DFT results

Formula & Case & Theory & Net spin on the atom (in its Voronoi cell) [electrons] & Net s spin on the atom (in its PAW sphere) [electrons] & Net p spin on the atom (in its PAW sphere) [electrons] \\
\hline
silicon & Scᵢ, charge +2, spin 1/2, about C3v symmetry, nucleus: Si with 4 Si at 2.35 to 2.36 Å, 4.55 Å from the atom with the most spin, mean of 3 alike & HSE & 0.005 & 0.001 & 0.001 \\